Computed values

bare (100) face of TiN, N atom (bonded to 2 C and Si, and to Ti of the surface) of intact adsorbed SiH3(NMe2), coverage 0.86 per nm²
functional: r²SCAN+rVV10
internuclear distance of the nitrogen-carbon bond: 1.47 Å
internuclear distance of the nitrogen-silicon bond: 1.80 Å
nitrogen–titanium bond distance to the surface: 2.45 Å
vertical offset Δz from the highest non-H atom of the pre-adsorption surface: 2.3 Å

amorphous InGaZnO4 with a surface OH density of 6.9 nm⁻², N atom (in a molecule with no bond to the surface; bonded to 2 C and Si; accepting an H bond from O) of intact adsorbed SiH3(NiPr2), coverage 0.86 per nm²
functional: r²SCAN+rVV10
remark: one small patch, and a learned potential made the glass; the surface is metastable, as it has a lower form
internuclear distance of the nitrogen-carbon bond: 1.49 Å
internuclear distance of the nitrogen-silicon bond: 1.76 Å
H···A hydrogen-bond length (accepted from O): 1.78 Å
vertical offset Δz from the highest non-H atom of the pre-adsorption surface: 1.2 Å

Ir(111) slab with a p(2×2) array of O adatoms in threefold fcc positions (¼ monolayer), N atom (in C4H12N2Si; bonded to 2 C and Si, and to Ir of the surface) of reacted SiH2(NMe2)2 (split into C4H12N2Si (on Ir and O), H (on O) and H (on Ir)), coverage 0.98 per nm²
functional: r²SCAN+rVV10
remark: other products may be lower
internuclear distance of the nitrogen-carbon bond: 1.48 Å
internuclear distance of the nitrogen-silicon bond: 1.83 Å
nitrogen–iridium bond distance to the surface: 2.21 Å
vertical offset Δz from the highest non-H atom of the pre-adsorption surface: 1.0 Å

amorphous HfO2 with a surface OH density of 6.7 nm⁻², N atom (bonded to 2 C and Si, and to Hf of the surface) of intact adsorbed SiH2(NMe2)2, coverage 0.84 per nm²
functional: r²SCAN+rVV10
remark: one small patch, and a learned potential made the glass
internuclear distance of the nitrogen-carbon bond: 1.48 Å
internuclear distance of the nitrogen-silicon bond: 1.80 Å
nitrogen–hafnium bond distance to the surface: 2.64 Å
vertical offset Δz from the highest non-H atom of the pre-adsorption surface: -1.0 Å

bare (-111) surface of monoclinic ZrO2, N atom (bonded to 2 C and Ta, and to Zr of the surface; one of 2 alike) of intact adsorbed Ta(NMe2)5, coverage 0.75 per nm²
functional: r²SCAN+rVV10
remark: partly dissociated, with a bond stretched by over 18%
internuclear distance of the nitrogen-carbon bond: 1.48 Å
internuclear distance of the nitrogen-tantalum bond: 2.45 Å
nitrogen–zirconium bond distance to the surface: 2.36 Å
vertical offset Δz from the highest non-H atom of the pre-adsorption surface: 1.3 Å

β-Si3N4(0001) slab terminated by 6.0 NH2 and 6.0 NH per square nanometer of surface, N atom (in C12H29N3Ta; bonded to 2 C and Ta; one of 2 alike) of the adsorbed product of the step N-H* + Ta(NtBu)(NEt2)3 → N-Ta(NtBu)(NEt2)2* + HNEt2, coverage 0.67 per nm²
functional: r²SCAN+rVV10
remark: the product may have lower forms
internuclear distance of the nitrogen-carbon bond: 1.46 Å
internuclear distance of the nitrogen-tantalum bond: 1.99 Å
vertical offset Δz from the highest non-H atom of the pre-adsorption surface: 2.5 Å